{"formula": "CH₂CHCCH* dissociation to CH₂CHCC* and H* on C54-phase TiSi₂(131) with mixed Si/Ti termination (indexed with a < b < c)", "xc": "RPBE//rev-vdW-DF2", "energy barrier for the surface reaction from the adsorbed initial state [eV]": 1.13, "apparent activation energy relative to the gas-phase reactant [eV]": -1.12}